Compound & Case & Method & Remark & O 1s binding energy shift in the initial-state approximation, relative to the O mean in the pristine film [eV] & Initial-state O 1s core-level shift (CLS) from the same atom's binding energy in the pristine structure [eV] \\
\hline
a-GaZnO (Ga:Zn = 1:5) & O atom (bonded to 4 Zn; to 3 Zn without the defect; 2.79 Å from the defect) at interstitial H (charge -1; as H on metal; nearest metals Zn at 1.6 Å, Zn at 1.7 Å, Ga at 3.3 Å, Zn at 3.4 Å and Zn at 3.5 Å) & DFT (r2SCAN) & not checked against measurements; a learned potential made the glass; usually not the lowest form at this charge; includes a lasting rearrangement of the glass; without the cell's charged background, about 0.2 eV higher per unit of positive charge; with the core hole its sign may differ & 0.23 & 0.53 \\